crystal, case, theory, remark, result
perovskite SrTiO3 with 2 N for O and 1 O vacancy in 4 formula units, "lowest arrangement found, stress-free, space group P1, pseudocubic axes a ≤ b ≤ c, single domain at 0 K and fixed strain", PBEsol, "the same calculation in r2SCAN+rVV10 missed its lab check; the cell is polar, so this may be a frozen ferroelectric's response; omits the quantum motion that keeps real SrTiO3 non-polar", "large-signal εr (E ∥ c, ±1 MV/cm) 91.4; P(1 MV/cm) − P(0) along c in the stiffer sense 5.55 μC/cm2; stored energy per unit volume at 1 MV/cm applied along c in the stiffer sense 2.54 J/cm³; induced dipole moment per unit volume at 1 MV/cm along +c or −c, whichever is dielectrically softer 10.45 μC/cm2; Wst at 1 MV/cm (field along the softer of ±c) 5.46 J/cm³"
perovskite modification of SrTiO3, "(111) film clamped to the lattice of SrVO3, space group P-1, pseudocubic axes a ≤ b ≤ c, single domain at 0 K and fixed strain", r2SCAN+rVV10 with PBEsol's Born charges and ε∞, this method missed its lab check; omits the quantum motion that keeps real SrTiO3 non-polar, large-signal out-of-plane permittivity over ±1 MV/cm 223; field-induced polarization perpendicular to the film at 1 MV/cm 19.66 μC/cm2; out-of-plane energy storage density at 1 MV/cm 7.33 J/cm³
"rutile-phase TiO2 in which, per 8 formula units, W occupies 2 of the Ti sites and 1 Ti site is left empty", "lowest arrangement found, stress-free, space group C2/m, the ideal rutile cell's axes a ≤ b, single domain at 0 K and fixed strain", LDA, the same calculation in r2SCAN+rVV10 missed its lab check; undoped rutile TiO2 comes out much too soft, differential permittivity along b averaged over fields from −1 to +1 MV/cm 94.8; induced dipole moment per unit volume along b in a 1 MV/cm field 8.30 μC/cm2; energy-storage density W at E = 1 MV/cm (E ∥ b) 4.18 J/cm³
Ruddlesden-Popper phase Sr4Ti3O10, "(001) film clamped to the lattice of SrVO3, space group Cmce, the ideal Ruddlesden-Popper cell's axes a ≤ b, single domain at 0 K and fixed strain", PBEsol, the same calculation in r2SCAN+rVV10 missed its lab check, large-signal out-of-plane permittivity over ±1 MV/cm 53.5; field-induced polarization perpendicular to the film at 1 MV/cm 4.65 μC/cm2; out-of-plane energy storage density at 1 MV/cm 2.30 J/cm³
8-formula-unit anatase TiO2 cell containing 2 Al_Ti and 1 oxygen vacancy (V_O), "lowest arrangement found, (101) film at +2% biaxial strain, space group P-1, the ideal anatase cell's axes, single domain at 0 K and fixed strain", r2SCAN+rVV10 with PBEsol's Born charges and ε∞, this method missed its lab check; for one orientation of the dopants, large-signal out-of-plane permittivity over ±1 MV/cm 15.6; field-induced polarization perpendicular to the film at 1 MV/cm 1.29 μC/cm2; out-of-plane energy storage density at 1 MV/cm 0.64 J/cm³
rutile TiO2 with 1 Ti replaced by Hf in a supercell of 8 formula units, "(001) film at +2% biaxial strain, space group C2, the ideal rutile cell's axes a ≤ b, single domain at 0 K and fixed strain", LDA, "the same calculation in r2SCAN+rVV10 missed its lab check; functionals disagree on how polar it is; the cell is polar, so this may be a frozen ferroelectric's response; undoped rutile TiO2 comes out much too soft", large-signal out-of-plane permittivity over ±1 MV/cm 197; field-induced polarization perpendicular to the film at 1 MV/cm 17.34 μC/cm2; out-of-plane energy storage density at 1 MV/cm 8.37 J/cm³
perovskite SrTiO3/BaZrO3 (001) superlattice, "2 and 2 cation planes in turn, stress-free, space group Pc, pseudocubic axes a ≤ b, single domain at 0 K and fixed strain", PBEsol, "the same calculation in r2SCAN+rVV10 missed its lab check; the cell is polar, so this may be a frozen ferroelectric's response; omits the quantum motion that keeps real SrTiO3 non-polar", "finite-field dielectric constant along the stacking direction between ±1 MV/cm 53.5; polarization induced by 1 MV/cm (normal to the layers, in the stiffer sense) 4.60 μC/cm²; energy density stored at 1 MV/cm (normal to the layers, in the stiffer sense) 2.27 J/cm³; polarization induced by 1 MV/cm (normal to the layers, in the softer sense) 4.70 μC/cm²; energy density stored at 1 MV/cm (normal to the layers, in the softer sense) 2.34 J/cm³"
anatase TiO2 co-doped with 1 La substituting for Ti and 1 interstitial H per 8 formula units, "minimum-energy configuration among those examined, no residual stress, sp. gr. P1, anatase parent-cell axes (a ≤ b), monodomain at constant strain and 0 K", r2SCAN+rVV10 with PBEsol's Born charges and ε∞, "this method missed its lab check; the cell is polar, so this may be a frozen ferroelectric's response", "εr along a between E = −1 and +1 MV/cm 50.4; polarization change ΔP along a under 1 MV/cm applied in the dielectrically stiffer sense 4.23 μC/cm2; dielectric energy density under 1 MV/cm applied in the less polarizable sense along a 2.03 J/cm³; P_ind at 1 MV/cm along the more polarizable of +a and −a 4.52 μC/cm2; energy storage density at 1 MV/cm along the a axis, in the softer sense 2.20 J/cm³"
anatase TiO2 with 1 Ca for Ti and 2 F for O in 8 formula units, "lowest arrangement found, stress-free, space group P-42m, the ideal anatase cell's axes a ≤ b, single domain at 0 K and fixed strain", r2SCAN+rVV10 with PBEsol's Born charges and ε∞, this method missed its lab check, differential permittivity along b averaged over fields from −1 to +1 MV/cm 43.8; induced dipole moment per unit volume along b in a 1 MV/cm field 3.79 μC/cm2; energy-storage density W at E = 1 MV/cm (E ∥ b) 1.88 J/cm³
anatase TiO2 with 2 In for Ti and 2 F for O in 8 formula units, "lowest arrangement found, stress-free, space group P-421m, the ideal anatase cell's axes a ≤ b, single domain at 0 K and fixed strain", LDA, the same calculation in r2SCAN+rVV10 missed its lab check, differential permittivity along b averaged over fields from −1 to +1 MV/cm 40.3; induced dipole moment per unit volume along b in a 1 MV/cm field 3.48 μC/cm2; energy-storage density W at E = 1 MV/cm (E ∥ b) 1.73 J/cm³
perovskite modification of SrSnO3, "biaxially strained (110) film, ε = +2%, Pnma structure, apc ≤ bpc, single domain, clamped (constant strain), T = 0 K", PBEsol, not checked against measurements, large-signal out-of-plane permittivity over ±1 MV/cm 16.4; field-induced polarization perpendicular to the film at 1 MV/cm 1.37 μC/cm2; out-of-plane energy storage density at 1 MV/cm 0.69 J/cm³
TiO2 in its anatase form, "(001) film strained 50% of the way to the lattice of SrVO3, space group I41/amd, the ideal anatase cell's axes a ≤ b, single domain at 0 K and fixed strain", PBEsol, the same calculation in r2SCAN+rVV10 missed its lab check, large-signal out-of-plane permittivity over ±1 MV/cm 29.4; field-induced polarization perpendicular to the film at 1 MV/cm 2.52 μC/cm2; out-of-plane energy storage density at 1 MV/cm 1.26 J/cm³
perovskite KTaO3, "(001) film at -1% biaxial strain, space group P4mm, pseudocubic axes a ≤ b, single domain at 0 K and fixed strain", LDA, "the same calculation in r2SCAN+rVV10 missed its lab check; functionals disagree on how polar it is; seems to include a switch that may be irreversible; the cell is polar, so this may be a frozen ferroelectric's response; the soft mode is very sensitive to the pseudopotentials", large-signal out-of-plane permittivity over ±1 MV/cm 195; out-of-plane polarization change ΔP⊥ under a field of 1 MV/cm applied in the stiffer sense 10.48 μC/cm2; out-of-plane energy storage density at 1 MV/cm (stiffer polarity) 3.76 J/cm³
perovskite modification of LaAlO3, "film orientation: (110), biaxial strain: 0%, space group: C2/c, axes: pseudocubic with a ≤ b, single domain, fixed strain, 0 K", LDA, not checked against measurements; its symmetry isn't settled, large-signal out-of-plane permittivity over ±1 MV/cm 26.7; field-induced polarization perpendicular to the film at 1 MV/cm 2.27 μC/cm2; out-of-plane energy storage density at 1 MV/cm 1.14 J/cm³
rutile TiO2 with 6 Ti replaced by Sn in a supercell of 8 formula units, "single SQS, relaxed to zero stress, space group Cm, ideal rutile axes a ≤ b, single domain, 0 K, constant strain", PBEsol, the same calculation in r2SCAN+rVV10 missed its lab check; functionals disagree on whether it's polar; seems to include a switch that may be irreversible; undoped rutile TiO2 comes out much too soft, "differential permittivity along b averaged over fields from −1 to +1 MV/cm 87.6; P_ind along b (E = 1 MV/cm, stiffer sense) 2.44 μC/cm2; stored energy density at 1 MV/cm along the b axis for the stiffer field polarity 1.18 J/cm³; P_ind along b at 1 MV/cm (softer field polarity) 12.89 μC/cm2; energy stored per unit volume in a 1 MV/cm field along the softer of the ±b directions 1.33 J/cm³"
TiO2 in its anatase form, "(101)-oriented film under +0.5% biaxial strain, space group C2/m, axes of the ideal anatase cell, single domain, 0 K, constant strain", r2SCAN+rVV10 with PBEsol's Born charges and ε∞, this method missed its lab check, large-signal out-of-plane permittivity over ±1 MV/cm 51.2; field-induced polarization perpendicular to the film at 1 MV/cm 4.44 μC/cm2; out-of-plane energy storage density at 1 MV/cm 2.22 J/cm³